{"formula": "CH3N(ads) → CH2N(ads) + H(ads) on Si-terminated IrSi(011) (axes b < a < c)", "xc": "optB88-vdW//rev-vdW-DF2", "remark": "the same calculation in rev-vdW-DF2 missed its lab check", "forward activation barrier from the adsorbed reactant [eV]": 0.52}
{"formula": "titanium nitride (TiN)", "sg": "No. 225", "case": "H at a vacancy trap on the Ti sublattice, H next to 1 N", "xc": "r2SCAN meta-GGA", "remark": "rough, from a coarse k-mesh", "relaxation volume [Å³]": -1.0}
{"formula": "a-InZnO (In:Zn = 5:1)", "case": "O atom (bonded to 4 In; 3.20 Å from the defect) at interstitial H (charge +1; as a hydroxyl; nearest metals In at 2.5 Å, In at 2.7 Å, In at 2.8 Å, In at 2.8 Å and In at 2.9 Å)", "xc": "r2SCAN meta-GGA", "remark": "such values missed their lab check; a learned potential made the glass", "¹⁷O NMR quadrupolar coupling parameter C_Q [MHz]": -1.32, "electric-field-gradient (EFG) asymmetry η": 0.61}
{"formula": "the gas-phase reaction As(OEt)3 → AsH(OEt)2 + MeCHO", "xc": "ωB97M(2)//PBE0-D3(BJ)", "remark": "not checked against measurements", "reaction enthalpy at 298 K [kJ/mol]": 107.6}
{"formula": "second intermediate in the HF-assisted hydrolysis of the Si–N bond of SiF3-NHSiH3 (silicon nitride cluster model) in aqueous solution", "case": "3 further explicit waters, etchant at 1 mol/L, associative path; at this point: adduct", "xc": "ωB97M-V/SMD//B3LYP-D4", "Si(central)–N(leaving) Wiberg index": 0.44, "intrinsic atomic orbital partial charge on the central silicon atom [e]": 2.01, "IAO atomic charge on the departing N atom [e]": -0.95, "new-bond Si–O Wiberg index": 0.73}
{"formula": "HiPr-amd adsorbed on Co/Si-terminated CoSi2(110)", "case": "HiPr-amd: N,N'-diisopropylacetamidine", "xc": "rev-vdW-DF2", "adsorption zero-point energy difference, adsorbed minus free state [eV]": 0.03, "net QTAIM charge on the adsorbate [e]": -1.23, "Δφ on adsorption at 1.62 nm² per adsorbate [eV]": -0.96, "highest unscaled harmonic adsorbate frequency ω_max [cm-1]": 3282}
{"formula": "charge-compensated Yb-doped tetragonal ZrO2 (P42/nmc) with Yb on 6.25% of cation sites and vacancies on 1.56% of O sites", "case": "stress-free, one quasi-random Zr30Yb2O63 cell", "xc": "r2SCAN+rVV10", "remark": "not checked against measurements", "mean electronic dielectric constant": 5.04}
{"formula": "gaseous YF", "case": "name: yttrium monofluoride", "xc": "ωB97X-D3(BJ)", "Hirshfeld atomic charge of Y [e]": 0.34, "Hirshfeld atomic charge of F [e]": -0.34}